Calculated properties

formula & case & theory & remark & result \\
\hline
third transition state in the aqueous oxidation of the Si-C bond of SiF3-CH2SiH3 (a cluster model of SiC or SiCO) by HO2⁻ & 3 further explicit waters, etchant at 1 mol/L, multistep oxidation; at this point: C-O forms, Si-C breaks, O-O breaks and H transfer & ωB97M-V/SMD//B3LYP-D4 & probably too high, as this functional overestimates saddles with a long O-O bond & Si–C(leaving group) Wiberg bond index 0.51; IAO net charge q(Si) of the central atom 1.88 e; intrinsic atomic orbital (IAO) charge of the departing carbon -1.02 e \\
the first transition state in the aqueous oxidation of the Si-C bond of Si(OH)F2-CH2SiH3 (a cluster model of SiC or SiCO) by H2SO5 & 3 further explicit waters, etchant at 1 mol/L, its parts already together, multistep oxidation; at this point: Si-O forms and H transfer & ωB97M-V/SMD//B3LYP-D4 & - & Si–C(leaving group) Wiberg bond index 0.78; IAO net charge q(Si) of the central atom 1.88 e; intrinsic atomic orbital (IAO) charge of the departing carbon -1.13 e; bond order (Wiberg) of the nascent Si–O bond 0.36 \\
first intermediate in the aqueous cleavage of the Si-C bond of Si(OH)3-CH2SiH3 (a cluster model of SiC or SiCO) by HF & 6 further explicit waters, etchant at 1 mol/L, dissociative path; at this point: with the bond whole & ωB97M-V/SMD//B3LYP-D4 & - & Si–C(leaving group) Wiberg bond index 0.24; IAO net charge q(Si) of the central atom 1.95 e; intrinsic atomic orbital (IAO) charge of the departing carbon -0.97 e \\
the first transition state in the aqueous cleavage of the Si-C bond of SiF3-CH2SiH3 (a cluster model of SiC or SiCO) by H3PO4 & 3 further explicit waters, etchant at 1 mol/L, associative path; at this point: 2 Si-O bonds form & ωB97M-V/SMD//B3LYP-D4 & - & Si–C(leaving group) Wiberg bond index 0.74; IAO net charge q(Si) of the central atom 1.89 e; intrinsic atomic orbital (IAO) charge of the departing carbon -1.13 e \\
the fifth transition state in the aqueous cleavage of the Si-C bond of SiF3-CH2SiH3 (a cluster model of SiC or SiCO) by NH2O⁻ & 3 further explicit waters, etchant at 1 mol/L, associative path; at this point: Si-C breaks and H transfer & ωB97M-V/SMD//B3LYP-D4 & - & Si–C(leaving group) Wiberg bond index 0.25; IAO net charge q(Si) of the central atom 1.92 e; intrinsic atomic orbital (IAO) charge of the departing carbon -1.11 e \\
intermediate in the aqueous cleavage of the Si-C bond of SiF3-CH2Si(OH)3 (a cluster model of SiC or SiCO) by HF & 3 further explicit waters, etchant at 1 mol/L, associative path; at this point: adduct & ωB97M-V/SMD//B3LYP-D4 & - & Si–C(leaving group) Wiberg bond index 0.74; IAO net charge q(Si) of the central atom 1.96 e; intrinsic atomic orbital (IAO) charge of the departing carbon -1.20 e \\